First-principles data

Task: estimate the Meep, on r²SCAN+rVV10 result for Ru4GaGe3 (No. 229).
Answer: image contrast of the mask's dense lines 99.0 % and mask ΔBF between two pitches 7.9 nm

Task: estimate the Meep, on r²SCAN result for NbIr2B2 (No. 12).
Answer: image contrast of the mask's dense lines 95.8 % and mask ΔBF between two pitches 6.1 nm